Calculated properties

With r2SCAN, we obtain for Ir substituting for Si at an undissociated 60° dislocation in silicon (space group Fd3̄m) (Burgers vector 1/2⟨110⟩, line along ⟨110⟩, glide plane (111), core structure: glide set, with a 5/7 ring and its core atoms paired along the line, one defect per 15.4 Å of line) (remark: this method missed its lab check) a defect–dislocation binding energy for q = 0, positive for attraction of 0.95 eV and a defect–dislocation binding energy for q = -1, positive for attraction of 1.40 eV.